First-principles data

Task: estimate the PET-MAD-S 1.6 (machine-learned potential) result for B1 Ga3 In1 N1 P4 [Cm].
Answer: v_t (polycrystal) 3.606 km/s and θ_D from the mean sound velocity 460.5 K

Task: estimate the SevenNet-0 (machine-learned potential) result for Al6 Ni2 Pt1 Rh3 [I4mm].
Answer: v_t (polycrystal) 1.592 km/s and θ_D from the mean sound velocity 227.6 K

Q: What does MACE-MPA-0 (machine-learned potential) give for Ge8 Pd3 Pt3 [P2/m]?
A: The v_t (polycrystal) is 1.462 km/s and the θ_D from the mean sound velocity is 188.7 K.

Task: estimate the PBEsol result for Fe2 Ga3 [P-3m1].
Answer: v_t (polycrystal) 2.870 km/s and θ_D from the mean sound velocity 393.7 K

Task: estimate the MACE-MPA-0 (machine-learned potential) result for Al3 Ni1 Ti1 [Cmcm] (remark: doubtful: it relaxed to a cell whose proportions differ from the given one's by over 8%).
Answer: v_t (polycrystal) 3.097 km/s and θ_D from the mean sound velocity 423.1 K

Task: estimate the HSE06 result for As1 Cs2 K2 Mg4 Sb3 [I4mm].
Answer: v_t (polycrystal) 1.839 km/s and θ_D from the mean sound velocity 187.7 K

Task: estimate the PBEsol result for Al1 Ga4 P4 Sb1 [Cm].
Answer: v_t (polycrystal) 3.294 km/s and θ_D from the mean sound velocity 390.6 K

Task: estimate the SevenNet-0 (machine-learned potential) result for Ge3 Mg8 O16 Si1 [Pm].
Answer: v_t (polycrystal) 4.092 km/s and θ_D from the mean sound velocity 606.5 K